{"formula": "FeZr6Te2", "sg": "P-62m", "case": "uniaxially strained by +3% along [1-100]", "xc": "GGA-PBEsol", "density of states within about 0.2 eV of the Fermi level [states/eV per atom]": 0.776, "energy relative to the unstrained cell [meV/atom]": 8.619}
{"formula": "thenardite (Na2SO4)", "sg": "Fddd", "case": "+4.5% biaxial strain in the (001) plane", "xc": "HSE06 hybrid DFT", "calculated smallest direct gap [eV]": 6.671}